DFT results

r²SCAN run on Pd5AlSb (P4/mmm) finished: electron occupation of the 5p subshell per antimony atom = 3.1, occupied Sb 5p band center relative to the Fermi level = -4.68 eV